DFT results

[r2SCAN meta-GGA] AgZn2GaS4 in I-42m: bulk modulus B = 74 GPa
[r2SCAN meta-GGA] Ti3Co5 intermetallic in Im-3m: bulk modulus B = 164 GPa
[r²SCAN+rVV10] natroxalate (disodium oxalate): bulk modulus B = 47 GPa
[r2SCAN meta-GGA] NaFe2GeN in Cmcm: bulk modulus B = 88 GPa
[r2SCAN meta-GGA] Ti2Sn3O10 in Cmm2: bulk modulus B = 218 GPa
[r²SCAN+rVV10] GeAsSe in Pnna: bulk modulus B = 28 GPa
[r2SCAN meta-GGA] FeRh3Al4 intermetallic in P4/mmm: bulk modulus B = 190 GPa
[r2SCAN meta-GGA] sodium copper ruthenium oxide NaCu3Ru4O12 in Im-3: bulk modulus B = 237 GPa
[r2SCAN meta-GGA] manganese iron germanide MnFe6Ge6 in P6/mmm: bulk modulus B = 125 GPa
[r2SCAN meta-GGA] potassium manganese nitride KMn2N2 in I4/mmm: bulk modulus B = 45 GPa
[r2SCAN meta-GGA] lithium yttrium oxide Li5YO4 in P2/m: bulk modulus B = 98 GPa
[r²SCAN+rVV10] strontium calcium magnesium phosphide SrCaMgP2 in Cmc21: bulk modulus B = 50 GPa
[r²SCAN+rVV10] AZTS in I-42m: bulk modulus B = 65 GPa
[r2SCAN meta-GGA] Mn2Fe3Al4 intermetallic in C2/m: bulk modulus B = 110 GPa
[r2SCAN meta-GGA] LiY2GaO in P4/mmm: bulk modulus B = 85 GPa
[r2SCAN meta-GGA] barium tantalum oxide Ba4Ta4O11 in P4/mmm: bulk modulus B = 172 GPa
[r²SCAN+rVV10] BaSe2S in P21: bulk modulus B = 39 GPa
[DFT (PBEsol)] Zr5H8 in I4/m: bulk modulus B = 137 GPa
[r2SCAN meta-GGA] europium cobalt ruthenium germanide Eu2CoRu3Ge4 in P-4m2: bulk modulus B = 104 GPa
[r2SCAN meta-GGA] RaBa3N2F2 in Cm: bulk modulus B = 50 GPa
[r2SCAN meta-GGA] calcium cobalt arsenide CaCo5As3 in Cmcm: bulk modulus B = 129 GPa
[r2SCAN meta-GGA] BaLa8CoSi6O26 in P3: bulk modulus B = 121 GPa
[r²SCAN+rVV10] copper cadmium indium selenide CuCd2InSe4 in I-42m: bulk modulus B = 59 GPa
[r2SCAN meta-GGA] Y3Co4 intermetallic in Immm: bulk modulus B = 85 GPa